{"compound": "Rh4Zn3Sb", "space_group": "I4/mmm", "system": "(100) surface, 6.5 Å film", "method": "r²SCAN", "near-Fermi-level density of states (DOS, window half-width ≈ 0.2 eV) [states/eV per atom]": 0.548}
{"compound": "InCuO3", "space_group": "R3m", "method": "r²SCAN", "near-Fermi-level density of states (DOS, window half-width ≈ 0.2 eV) [states/eV per atom]": 0.348}
{"compound": "Bi2Sc2La2P(100) surface", "space_group": "I4/mmm", "system": "9.7 Å thick", "method": "PBEsol", "near-Fermi-level density of states (DOS, window half-width ≈ 0.2 eV) [states/eV per atom]": 1.153}
{"compound": "PdPt3", "space_group": "P63/mmc", "method": "HSE06", "near-Fermi-level density of states (DOS, window half-width ≈ 0.2 eV) [states/eV per atom]": 1.195}
{"compound": "In2RhMg(001) surface", "space_group": "Cmcm", "system": "16.8 Å thick", "method": "HSE06", "near-Fermi-level density of states (DOS, window half-width ≈ 0.2 eV) [states/eV per atom]": 0.409}
{"compound": "PuCl3", "space_group": "P63/m", "system": "(0001) surface, 6.2 Å film", "method": "r²SCAN", "remark": "doubtful: the cell isn't fully relaxed", "near-Fermi-level density of states (DOS, window half-width ≈ 0.2 eV) [states/eV per atom]": 1.156, "spin polarization P close to the Fermi level [%]": 100, "largest atomic spin magnetic moment [μB]": 4.924}
{"compound": "Rh2KP2(100) surface", "space_group": "I4/mmm", "system": "3.9 Å thick", "method": "r2SCAN+D3(BJ)-ATM", "near-Fermi-level density of states (DOS, window half-width ≈ 0.2 eV) [states/eV per atom]": 0.811}
{"compound": "WTa4C5(100) surface", "space_group": "C2/m", "system": "9.0 Å thick", "method": "r²SCAN", "near-Fermi-level density of states (DOS, window half-width ≈ 0.2 eV) [states/eV per atom]": 0.375}
{"compound": "Ag3Cu", "space_group": "P63/mmc", "system": "(10-10) surface, 9.7 Å film", "method": "r²SCAN", "near-Fermi-level density of states (DOS, window half-width ≈ 0.2 eV) [states/eV per atom]": 0.249}
{"compound": "Ga2Mn2Si", "system": "(0001)-oriented slab, around 10 Å in thickness, indices relative to the ordered structure's axes, outermost Ga exchanged for In", "method": "SOGGA", "near-Fermi-level density of states (DOS, window half-width ≈ 0.2 eV) [states/eV per atom]": 0.740, "spin polarization P close to the Fermi level [%]": 29.21, "largest atomic spin magnetic moment [μB]": 1.968}
{"compound": "CrAl4", "space_group": "I4/m", "system": "(100) surface, 9.7 Å film", "method": "PBEsol", "near-Fermi-level density of states (DOS, window half-width ≈ 0.2 eV) [states/eV per atom]": 0.561, "spin polarization P close to the Fermi level [%]": -10.43, "largest atomic spin magnetic moment [μB]": 2.093}
{"compound": "TiSTe", "space_group": "R-3m", "system": "2D slab, thickness of 3 layers", "method": "LDA", "near-Fermi-level density of states (DOS, window half-width ≈ 0.2 eV) [states/eV per atom]": 0.489}
{"compound": "GaNi2V", "space_group": "I4/mmm", "method": "HSE06", "near-Fermi-level density of states (DOS, window half-width ≈ 0.2 eV) [states/eV per atom]": 0.443, "average Fermi velocity [10⁵ m/s]": 4.075}
{"compound": "PaCl4", "system": "(001)-oriented slab, approximately 8 Å thick, with Br on the outermost Cl sites", "method": "PBEsol", "remark": "doubtful", "near-Fermi-level density of states (DOS, window half-width ≈ 0.2 eV) [states/eV per atom]": 1.252, "spin polarization P close to the Fermi level [%]": 99.76}
{"compound": "Nb2Zr2CN3(11-20) surface", "space_group": "R3m", "system": "6.4 Å thick", "method": "PBEsol", "near-Fermi-level density of states (DOS, window half-width ≈ 0.2 eV) [states/eV per atom]": 0.496}
{"compound": "In3AgPt2Y3(10-10) surface", "space_group": "P-62m", "system": "13.3 Å thick", "method": "r²SCAN", "near-Fermi-level density of states (DOS, window half-width ≈ 0.2 eV) [states/eV per atom]": 0.601}
{"compound": "CaLaZn", "space_group": "I4mm", "system": "(100) surface, 9.0 Å film", "method": "PBEsol", "near-Fermi-level density of states (DOS, window half-width ≈ 0.2 eV) [states/eV per atom]": 1.174}
{"compound": "IrYGe(110) surface", "space_group": "Pnma", "system": "7.2 Å thick", "method": "r2SCAN+SOC", "near-Fermi-level density of states (DOS, window half-width ≈ 0.2 eV) [states/eV per atom]": 0.538}
{"compound": "orthorhombic SnTi3(010) surface", "system": "5.2 Å thick", "method": "r2SCAN+D3(BJ)", "near-Fermi-level density of states (DOS, window half-width ≈ 0.2 eV) [states/eV per atom]": 1.752}
{"compound": "Cu4As(110) surface", "space_group": "I4/m", "system": "12.3 Å thick", "method": "HSE06", "near-Fermi-level density of states (DOS, window half-width ≈ 0.2 eV) [states/eV per atom]": 0.182}
{"compound": "Sn2AgRh2", "space_group": "P4/mbm", "method": "AM05", "near-Fermi-level density of states (DOS, window half-width ≈ 0.2 eV) [states/eV per atom]": 0.384}
{"compound": "TiAlNb2C4", "space_group": "C2/m", "method": "HSE12s", "near-Fermi-level density of states (DOS, window half-width ≈ 0.2 eV) [states/eV per atom]": 0.158}
{"compound": "MoTi5(001) surface", "space_group": "P-1", "system": "6.6 Å thick", "method": "WC", "near-Fermi-level density of states (DOS, window half-width ≈ 0.2 eV) [states/eV per atom]": 1.890}
{"compound": "MoV2Ti(110) surface", "space_group": "F-43m", "system": "6.5 Å thick", "method": "PBEsol", "near-Fermi-level density of states (DOS, window half-width ≈ 0.2 eV) [states/eV per atom]": 1.521}